We ran r2SCAN + transition-state theory with a kT/h prefactor on a regular Si-O bond near the interface of HfO2/nitrided SiO2 on Si(001) (1.4 Å into the amorphous SiO2 from interface 2, the first interface of SiO2 with HfO2, total charge 0, reaction: Si-O + H2 → Si-H + H-O) (remark: one path at one site in one model; an end point may not be fully relaxed; not checked against measurements) and found that its common logarithm of the zero-point-corrected back-reaction rate in s⁻¹ at 125 °C is 7.6 and its common logarithm of the zero-point-corrected back-reaction rate in s⁻¹ at 400 °C is 10.0.